Simulation summary

DFT (r2SCAN) run on Hf2ZrV2O10 (R3m) finished: energy of formation = -3.18 eV/atom
SevenNet-l3i5 (machine-learned potential) run on K₅AgTe₃ (P6̄2m, #189) finished: shear modulus (Hill average) = 3.48 GPa, Young's modulus (Hill average) = 8.97 GPa, elastic constant C11 = 17.97 GPa, elastic constant C12 = 10.14 GPa, elastic constant C13 = 0.39 GPa, elastic constant C33 = 11.67 GPa